Computed values

## interstitial H at the Σ5 (310)[001] symmetric tilt grain boundary in rock-salt TiN, one solute atom per 0.57 nm²
DFT-r2SCAN results
remark: not checked against measurements
segregation energy at the most stable site, relative to an interstitial site in bulk TiN (negative = favourable): -2.56 eV